Calculated properties

Crystal  Symmetry  Case  Functional  Remark  Result
ordered Mg<sub>0.25</sub>Cd<sub>0.75</sub>S<sub>0.75</sub>Se<sub>0.25</sub>  P3m1  neutral vacancy on the cadmium sublattice (V<sub>Cd</sub>) (site 3 of 3), 32-atom simulation cell  BLYP  doubtful  net spin moment of the cell 0.111 μB; largest spin moment on one atom 0.051 μB
KLi<sub>2</sub>As  R-3m  neutral vacancy on the lithium sublattice (V<sub>Li</sub>), 52-atom simulation cell  r2SCAN  -  mean outward shift of the defect site's first shell of neighbours -0.034 Å; largest shift of a host atom 0.272 Å
WRh<sub>8</sub>  I4/mmm  -  LDA  doubtful: it includes the strain energy of another functional's geometry  formation energy -0.14 eV per atom
Sr<sub>2</sub>AuGe<sub>3</sub>  Fmmm  neutral vacancy on the gold sublattice (V<sub>Au</sub>), 24-site supercell, all Δμ = 0 relative to the elemental phases  HSE06  doubtful: it includes the strain energy of another functional's geometry  formation energy 1.38 eV